Calculated properties

Crystal & Symmetry & System & Method & Remark & Result \\
\hline
potassium calcium tin sulfide (K$_{2}$CaSn$_{2}$S$_{4}$) & C2/m & (100) facet, 13.0 Å thick film & TM & doubtful: it includes the strain energy of another functional's geometry & γ$_{surf}$ 0.32 J/m2 \\
silver tungsten selenide (Ag$_{2}$WSe$_{4}$) & - & Ta$_{\mathrm{W}}$ in a sheet, 1-in-4 replacement & r²SCAN & - & cell parameter a 6.042 angstrom; out-of-plane distance between the outermost atoms 2.985 angstrom; mean distance between the dopant and its 4 nearest neighbours 2.429 angstrom; per-atom area change ΔA/A$_{0}$ 0.427 % \\
Cd$_{3}$S$_{2}$Se & Fdd2 & (010) facet, 18.8 Å thick film & GGA-PBEsol & - & electron affinity χ 4.70 eV \\
H$_{2}$LiNaS$_{2}$ & C2 & neutral Li$_{\mathrm{Na}}$, calculated in a cell of 24 atoms & HSE & - & computed widest gap in the density of states around E$_{F}$ 4.526 eV; computed E$_{LUMO}$ − E$_{HOMO}$ 4.526 eV \\
Ti$_{2}$NiAl intermetallic & I4/mmm & (100) facet, 8.2 Å thick film & optPBE-vdW & - & work function φ 4.26 eV \\
Yb$_{2}$Pd$_{2}$In intermetallic & P4/mbm & neutral Yb$_{\mathrm{In}}$, 40-atom simulation cell, with respect to the elemental phases & PET-OMat-S (machine-learned potential) & doubtful: it relaxed to a cell whose proportions differ from the given one's by over 8% & formation enthalpy 0.14 eV \\
Mn2FeAs & F-43m & (110) surface, 4.0 Å film & DFT-LDA & - & net magnetic moment μ 2.16 μB/atom \\
CuAlSeTe & Cc & (010) surface, 16.3 Å film & HSE & - & computed smallest valence-to-conduction band gap at the same k-point 2.428 eV \\
pentaniobium trisilicide & Fmmm & Au$_{\mathrm{Nb}}$ (11-fold site), 1-in-20 replacement & HSE & - & density of states N(E) averaged over approximately E$_{F}$ ± 0.4 eV 0.313 states/eV per atom \\
AlB2-type niobium diboride & - & Br$_{\mathrm{B}}$, doped with 25% bromine & r²SCAN & - & density of states N(E) averaged over approximately E$_{F}$ ± 0.4 eV 0.482 states/eV per atom \\
scandium zirconium sulfide (Sc$_{2}$ZrS$_{3}$) & P6$_{3}$/mmc & Ti$_{\mathrm{Zr}}$, 1-in-6 replacement & N12 & doubtful: it includes the strain energy of another functional's geometry & substitution energy E$_{sub}$ 0.66 eV \\
BaAu$_{2}$AgGa intermetallic & I$\bar{4}$m2 & - & PET-OMAD-S (machine-learned potential) & without LO-TO splitting & ω$_{max}$(Γ) 145 cm^-1 \\